[HSE12+SOC] Hg4SSeTe2 (I-42m) (remark: doubtful: the k-points may have missed a band edge, or a crossing of bands): calculated E_gap = 0.2 eV
[WC] hexagonal Y2AgAuTe (P-6m2), pressure: 3 GPa: calculated E_gap = 0.0 eV
[DFT-HSE06] hexagonal Ta3In3Al2 (P-62m): calculated E_gap = 0.0 eV
[SCAN+rVV10] AgCu (Pm-3m): calculated E_gap = 0.0 eV
[HSE06+D3] monoclinic SrCaI4 (P2/m): calculated E_gap = 4.7 eV
[DFT-HSE06] antiperovskite Ca3AuN, uniaxial strain ε = +1.2% along [001]: calculated E_gap = 0.0 eV
[TASK] rhombohedral ScIn3Te6 (R3): calculated E_gap = 0.6 eV
[DFT (LDA)] monoclinic Sc2InGaN4 (C2/m): calculated E_gap = 1.6 eV
[DFT-HSE06] tetragonal Na2Mg2PBi (P4mm): calculated E_gap = 1.0 eV
[DFT-HSE06] monoclinic Fr2Li2Hg2TeSe3 (C2): calculated E_gap = 1.5 eV
[HSE03] thortveitite (Sc2Si2O7) (C2/m): calculated E_gap = 6.1 eV
[DD-PBE0] monoclinic Ba3Sr3Se2Te4 (C2): calculated E_gap = 2.9 eV
[DFT-PBEsol] CoPtFe (Imm2): calculated E_gap = 0.0 eV
[DD-RSH-CAM+SOC] rhombohedral Ga2Al5Sb7 (R3m): calculated E_gap = 1.1 eV
[DFT-HSE06] rhombohedral Cd3GeI8 (R-3m), +1% equibiaxial strain in (0001): calculated E_gap = 2.5 eV
[HISS] monoclinic Ir2Cu5 (C2/m): calculated E_gap = 0.0 eV